Calculated properties

- gaseous AsI3, name: arsenic triiodide: ωB97M-V without VV10//ωB97X-D3(BJ) (remark: not checked against measurements) static isotropic electronic polarizability α_iso 21.1 Å³
- Ta3B2 (P4/mbm), r2SCAN structure: LAK + Boltzmann transport with a constant mean free path (remark: not checked against measurements) transverse Lorentz-force magnetoresistance Δρ/ρ (mean over three axes, B × MFP = 100 T nm) 1.6 %, transverse Lorentz-force magnetoresistance Δρ/ρ (mean over three axes, B × MFP = 1000 T nm) 36 %, three-axis-averaged longitudinal orbital magnetoresistance at Bλ = 100 T·nm 0.47 %, three-axis-averaged longitudinal orbital magnetoresistance at Bλ = 1000 T·nm 6.8 %
- Ca3Ni7B2 (R-3m), r2SCAN structure: r2SCAN + Boltzmann transport with a constant mean free path (remark: this method missed its lab check; the bands' parts of the mean Hall coefficient nearly cancel, so unequal scattering could change even its sign; so anisotropic that a polycrystal's value can lie far from the mean) apparent carrier concentration from the magnitude of the mean Hall coefficient at 295 K 0.775 ×10²² cm⁻³, Hall mobility per nm of mean free path at 295 K 2.26 cm²/Vs
- Cu (Fm-3m, #225), interstitial H paired with Ta substituting for Cu, 108-site supercell: r2SCAN meta-GGA (remark: not checked against measurements) Eb of the most stable configuration found (Eb > 0 for attraction) 0.053 eV
- product complex of the gas-phase reaction Al(CH3CH(CH3)O)(CH3)2 + Si(OH)(OSiH3)3 → Al(OSi(OSiH3)3)(CH3)2 + CH3CH(CH3)OH, singlet; second reactant: a molecular model of a lone silanol; surface modeled: silica: ωB97M-V//ωB97X-D3(BJ) (remark: not checked against measurements) enthalpy relative to the separated reactants at 298 K -150.8 kJ mol⁻¹
- Ge-H cleavage in Ge(GeH3)2(OH)-H by F⁻ (Ge cluster model, aqueous), 3 further explicit waters, etchant at 1 mol/L, direct path with no adduct: ωB97M-V/C-PCM//B3LYP-D4 (remark: this method missed its lab check) Gibbs free energy of the reactant complex relative to the separated reactants at 25 °C 28.0 kJ mol⁻¹, Gibbs free energy of the intermediate (bond cleaved, new group on the central atom) relative to the separated reactants at 25 °C 140.1 kJ mol⁻¹, G_rel of the 2nd TS (H transfer, 25 °C, reference: reactants at infinite separation) 142.4 kJ mol⁻¹, Gibbs energy ΔG of the post-reactive complex relative to the reactants at infinite separation (25 °C) 35.2 kJ mol⁻¹
- gas-phase dissociative electron attachment e⁻ + AlCpCl2 → AlCpCl⁻ (rearranged) + Cl: CCSD(T)//ωB97X-D3(BJ) (remark: not checked against measurements) Eth (thermochemical, 0 K) 2.97 eV
- a-In–Ga–Zn–O with cation ratio In:Ga:Zn = 2:1:3, In atom (bonded to 6 O; 2.62 Å from the defect) at interstitial H (charge -1; as a hydroxyl; nearest metals Zn at 2.4 Å, Zn at 2.5 Å, In at 2.6 Å, In at 2.6 Å and In at 2.7 Å): r2SCAN meta-GGA (remark: not checked against measurements; a learned potential made the glass; metals trap two of the electrons, and in HSE06 such forms are almost never as stable as charge +1; includes a lasting rearrangement of the glass; without the cell's charged background, about 0.2 eV higher per unit of positive charge; with the core hole its sign may differ) initial-state In 1s binding energy relative to the average for indium in the defect-free film 0.22 eV, initial-state In 1s core-level binding energy shift relative to the same atom in the defect-free structure -0.21 eV